According to DFT (r2SCAN), the (111) facet of niobium oxide NbO₂ (P2₁/c) has a specific surface energy of 1.18 J m⁻².